Calculated properties

BiNbS2Se2 [Pm] / r2SCAN+rVV10 (remark: doubtful: the gap is so narrow that the bands may be inverted) / electron effective mass: 0.42 m_e
monoclinic ordered Sn0.6Si0.4 [Cm, No. 8], neutral Sn vacancy defect (site 1 of 6), 30-atom cell / r2SCAN meta-GGA / calculated gap between filled and empty levels: 0.000 eV